{"compound": "TiTa2VC4", "space_group": "I4/mmm", "method": "DFT (r2SCAN)", "max. atomic moment [μ_B]": 0.91, "magnetisation μ_0M [T]": 0.00, "spin polarization ratio at the Fermi energy (absolute value) [%]": 0.0, "magnetic energy difference ΔE = E_other − E_FM (lowest-energy other order) [meV per magnetic atom]": -53}
{"compound": "Cd1 O2 Sr1", "space_group": "Pmmn, #59", "method": "hybrid DFT (HSE06)", "heat of formation [eV/atom]": -1.89}
{"compound": "Na11Bi4", "space_group": "P-43m", "method": "DFT (r2SCAN)", "crystallographic density D_x [g cm⁻³]": 4.05, "E_hull (compound itself excluded from the hull) [meV atom⁻¹]": 45, "E_coh [eV/atom]": 1.85, "DOS(E_F) [per eV per atom]": 0.56}
{"compound": "Ag2 Hg1 O2", "space_group": "Ibam, #72", "method": "hybrid DFT (HSE06)", "magnetization M [μB/atom]": 0.00}
{"compound": "Cu1 K1 Se1", "space_group": "P21/c, #14", "method": "r²SCAN+rVV10", "heat of formation [eV/atom]": -0.74}
{"compound": "Ca1 Mg5 N4", "space_group": "R3m, #160", "method": "DFT (r2SCAN)", "crystallographic density D_x [g cm⁻³]": 2.80, "E_coh [eV/atom]": 3.86}
{"compound": "Ru4Pt4Sb", "space_group": "Pmma", "method": "DFT (r2SCAN)", "shear modulus [GPa]": 99.7, "modulus of elasticity in tension [GPa]": 262}
{"compound": "V2FeOs", "space_group": "Fm-3m", "method": "DFT (r2SCAN)", "crystallographic density D_x [g cm⁻³]": 11.15, "E_coh [eV/atom]": 5.78, "DOS(E_F) [per eV per atom]": 0.456}
{"compound": "HgSi2O4Cl2", "space_group": "R-3m", "method": "r²SCAN+rVV10", "volume per atom [Å³ per atom]": 21.6}
{"compound": "Ba3 Fe1 O9 Ta2", "space_group": "P-3m1, #164", "method": "r²SCAN+U", "crystallographic density D_x [g cm⁻³]": 7.77, "E_hull (compound itself excluded from the hull) [meV atom⁻¹]": -31}
{"compound": "CsTl4BrF4", "space_group": "P4mm", "method": "r²SCAN+rVV10", "magnetization M [μB/atom]": 0.00}
{"compound": "Al1 As2 Li1 Sr1", "space_group": "Pmc21, #26", "method": "DFT (r2SCAN)", "magnetization M [μB/atom]": 0.00}